Simulation summary

AcPt3Al2 in No. 191, (11-21) face | PET-MAD (on structures that it relaxed, not DFT) | dissociative adsorption barrier of gas-phase CH4 (MLIP, on MLIP-relaxed structures): 0.80 eV